Computed values

GGA-PBE run on SiGe3 (P-4m2) finished: B0 = 67 GPa
PBE+D3(BJ) run on Bi2Te3 (R-3m, rhombohedral), two-dimensional (2D) nanosheet, 3-layer slab finished: ionization potential (IP) = 4.92 eV; vs observed: Bi2Te3 (R-3m): ionisation energy = 5.3 eV (photoemission threshold)
LDA (VWN) run on (11-20) TlIn surface (R-3m, rhombohedral), d_slab = 10.4 Å finished: calculated band gap Eg = 0.00 eV; vs observed: bulk TlIn (phase not stated): band gap = 0 eV (a metal, no gap)
r2SCAN+D3(BJ) run on Bi3SbS2Te4 (Cm, monoclinic), neutral antisite Te on the Bi sublattice (Te(Bi)) (site 1 of 3), 30-site supercell finished: average nearest-neighbor outward relaxation at the defect site = -0.048 Å, largest atomic shift in the host crystal = 0.238 Å